r2SCAN meta-GGA gives Y<sub>6</sub>P<sub>5</sub>Te [No. 12] a mean interband ε2 from 800 to 2500 nm of 0.25.
r2SCAN meta-GGA gives Ba<sub>2</sub>PtZn<sub>2</sub> [No. 12] a volume of 30 Å³ per atom.
r2SCAN meta-GGA gives ZrNbNi<sub>6</sub> [No. 187] a resistivity times mean free path along worst axis of 28.6 ×10⁻¹⁶ Ω m².
r2SCAN+rVV10 predicts that CuC<sub>3</sub>N<sub>3</sub>H<sub>4</sub>Br [No. 2] has an elastic constant (C24) of -2.3 GPa, an elastic constant (C25) of -2.2 GPa, an elastic constant (C26) of 1.8 GPa, an elastic constant (C34) of 2.4 GPa, an elastic constant (C35) of 23.0 GPa and an elastic constant (C36) of 1.2 GPa.
r2SCAN meta-GGA predicts that WPt6In [P4/mmm] has a magnetisation of 0.062 T and a spin polarisation at Fermi level of 26 %.
r2SCAN+rVV10 predicts that Te<sub>3</sub>Se [No. 65] has a density of 6.55 g/cm³.
r2SCAN meta-GGA predicts that TlSrIO<sub>6</sub> [No. 163] has a field gradient Vzz (Tl) of 18.7 ×10²¹ V/m², a field gradient's asymmetry (Tl) of 0.00, a field gradient Vzz (Sr) of -1.39 ×10²¹ V/m², a field gradient's asymmetry (Sr) of 0.00, a quadrupole coupling size (Sr) of 10.2 MHz and a highest NQR line (Sr) of 1.70 MHz.
r2SCAN+rVV10 shifted to the HSE06 gap gives C16H14BrCuN2O [P-1] a refractive index at long wavelengths of 1.95, an electronic permittivity of 3.81, a refractive index at 589 nm of 2.53, a birefringence at long wavelengths of 0.516, a birefringence at 589 nm of 1.727 and an onset of direct absorption at 1 per μm of 1.63 eV.
r2SCAN meta-GGA predicts that Mg<sub>2</sub>Ir<sub>3</sub>Zn<sub>3</sub> [No. 38] has an elastic constant (C44) of 51.3 GPa, an elastic constant (C55) of 69.5 GPa and an elastic constant (C66) of 76.3 GPa.
r2SCAN+rVV10 shifted to the HSE06 gap gives Rb<sub>3</sub>Tl<sub>3</sub>HgCl<sub>8</sub> [No. 166] a refractive index at 589 nm (across c) of 1.80 and a refractive index at 589 nm (along c) of 1.83.
r2SCAN meta-GGA predicts that Y<sub>3</sub>Nb<sub>3</sub>Ru<sub>10</sub>B<sub>4</sub> [No. 38] has a mean Bader charge (Y) of 1.62 e, a mean Bader charge (Nb) of 1.24 e, a mean Bader charge (Ru) of -0.72 e and a mean Bader charge (B) of -0.36 e.
r2SCAN meta-GGA gives Zr<sub>6</sub>C<sub>4</sub>P [No. 63] an energy of formation of -1.1 eV per atom.
r2SCAN meta-GGA predicts that Ba<sub>5</sub>Nb<sub>2</sub>O<sub>10</sub> [No. 36] has an energy of formation of -3.1 eV per atom.
r2SCAN+rVV10 shifted to the HSE06 gap gives CsTcHCl<sub>6</sub> [No. 8] a refractive index at 589 nm (at 38° from c) of 1.83, a refractive index at 589 nm (along b) of 1.93 and a refractive index at 589 nm (at 48° from a) of 2.00.
r2SCAN meta-GGA predicts that La<sub>21</sub>Co<sub>8</sub>Sn<sub>7</sub>C<sub>12</sub> [No. 225] has a field gradient Vzz (Co) of -1.62 ×10²¹ V/m², a field gradient's asymmetry (Co) of 0.00, a quadrupole coupling size (Co) of 16.5 MHz, a highest NQR line (Co) of 3.53 MHz, a field gradient Vzz (C) of 0.79 ×10²¹ V/m² and a field gradient's asymmetry (C) of 0.96.
r2SCAN meta-GGA gives Ca<sub>3</sub>PdCu<sub>8</sub> [No. 160] a mean Bader basin volume (Ca) of 12.8 Å³, a mean Bader basin volume (Pd) of 21.0 Å³ and a mean Bader basin volume (Cu) of 16.1 Å³.